Calculated properties

When the removal of one surface atom as SiF(g) on Si(111) surface with every top-layer Si capped by one OH, after 2.6 OH per nm² are exchanged for F (surface area of 1.15 nm² per cell) is calculated with RPBE//r2SCAN+rVV10 (remark: not checked against measurements; an upper bound), the lowest removal energy found among the sites, with any ligands supplied by the surface is 5.04 eV.

When the removal of one surface atom as CH4(g) on 4H-SiC(000-1), with one H on each top C atom, after adsorbing 2.0 H per nm² (0.98 nm² cell) is calculated with RPBE//r2SCAN+rVV10 (remark: not checked against measurements; a rebuilt layer, which a real surface needn't reach; an upper bound; on the hexagonally stacked one of this polytype's two terraces), the lowest removal energy found among the sites, with any ligands supplied by the surface is 1.66 eV.

We ran r2SCAN+rVV10 on the removal of one surface atom as Mo(g) on Mo(100) slab, initially bare, with H surface coverage of 2.5 atoms per square nanometre (surface area of 0.79 nm² per cell) (remark: not checked against measurements; an upper bound; r2SCAN+rVV10's magnetism here may be an artefact) and found that its lowest removal energy found among the sites, with any ligands supplied by the surface is 6.63 eV.

We ran r2SCAN+rVV10 on the removal of one surface atom as GeF4(g) on Ge(100)-(2×1), with one Cl on each dimer atom, after replacing 6.3 Cl per nm² by F (1.28 nm² cell) (remark: not checked against measurements; an upper bound) and found that its lowest removal energy found among the sites, with any ligands supplied by the surface is 3.77 eV.

When the removal of one surface atom as NH3(g) on AlN(10-10) carrying 8.6 × 10¹⁴ HCl cm⁻² on a termination of one OH per top Al and one H per top N (surface area of 0.93 nm² per cell) is calculated with RPBE//r2SCAN+rVV10 (remark: not checked against measurements; a rebuilt layer, which a real surface needn't reach; an upper bound; the starting surface has a lower form), the lowest removal energy found among the sites, with any ligands supplied by the surface is 1.47 eV.

When the removal of one surface atom as GaH3(g) on bare GaAs(110) following hydrogen adsorption, 17.7 × 10¹⁴ cm⁻² H added (surface area of 1.35 nm² per cell) is calculated with rev-vdW-DF2//r2SCAN+rVV10 (remark: not checked against measurements; a rebuilt layer, which a real surface needn't reach; an upper bound), the lowest removal energy found among the sites, with any ligands supplied by the surface is 2.32 eV.

When the removal of one surface atom as NH3(g) on GaN(10-10) carrying 4.1 × 10¹⁴ HCl cm⁻² on a termination of one NH2 per top Ga and one H per top N (surface area of 0.99 nm² per cell) is calculated with rev-vdW-DF2//r2SCAN+rVV10 (remark: not checked against measurements; an upper bound), the lowest removal energy found among the sites, with any ligands supplied by the surface is 0.96 eV.